Simulation summary

Formula & Symmetry & Case & Functional & Remark & Substitution energy [eV] \\
\hline
orthorhombic CsBF$_{4}$ & #62 & Rb$_{Cs}$, 1/4 substitution & GGA-PBEsol & - & 0.12 \\
rhombohedral Pt$_{2}$Te$_{3}$ & #166 & Sn$_{Pt}$ (next to 6 Te), 1/16 substitution & r²SCAN & - & 1.16 \\
BaSrPtGe & R3m & Ga substituting for Ge, 1 in 7 & mBEEF & doubtful: it includes the strain energy of another functional's geometry & 0.22 \\
MgCd5SeTe5 & Pm & S substituting for Te (site 1 of 5), 1 in 10 & GGA-PBEsol & - & -0.38 \\
Ru2Si & Pnma & Li substituting for Si, 1 in 8 & LDA & doubtful: it includes the strain energy of another functional's geometry & 2.62 \\
triclinic SiO$_{2}$ & #1 & vanadium substitutional on silicon (site 2 of 4), 1/16 substitution & HSE & doubtful: it includes the strain energy of another functional's geometry & 1.56 \\
rhombohedral Hf$_{4}$NbC$_{5}$ & #166 & B$_{C}$ (site 3 of 3), 1/20 substitution & r²SCAN & - & 0.57 \\
Ir2Cu3Al5 & C2/m & Ag substituting for Cu (10-fold site), 1 in 12 & LDA & doubtful: it includes the strain energy of another functional's geometry & 0.55 \\
wurtz-stannite Cu$_{2}$HgSiS$_{4}$ & - & Nb$_{Si}$, 1/4 substitution & GGA-PBEsol & - & 0.34 \\
HgWO4 & C2/c & N substituting for O (4-fold site), 1 in 16 & GGA-PBEsol & - & 4.21 \\
hexagonal La$_{3}$Pt$_{2}$In$_{3}$ & #189 & Gd$_{La}$, 1/9 substitution & GGA-PBEsol & - & -0.10 \\
cubic Ta$_{3}$Ru & #223 & Fe$_{Ru}$, 1/8 substitution & AM05 & doubtful: it includes the strain energy of another functional's geometry & 0.76 \\
cubic YRhSb & #216 & Lu$_{Y}$, 1/8 substitution & GGA-PBEsol & - & 0.09 \\
triclinic Sn$_{4}$Si$_{4}$C$_{5}$Ge$_{3}$ & #1 & Fe$_{Si}$ (site 2 of 4), 1/8 substitution & r²SCAN & - & 0.90 \\
L12 Fe$_{3}$Ge & - & Zn$_{Ge}$, 1/8 substitution & r²SCAN & doubtful: it includes the strain energy of another functional's geometry & -0.01 \\
A15 V$_{3}$Ir & #223 & Ni$_{Ir}$, 1/8 substitution & PET-OMat-S (machine-learned potential) & - & 1.39 \\